{"formula": "Ti5VC3N3", "sg": "P3m1", "xc": "PET-MAD-S 1.6 (machine-learned potential)", "incompressibility [GPa]": 269}
{"formula": "KInS", "sg": "P21/m", "xc": "DFT-PBEsol", "incompressibility [GPa]": 17}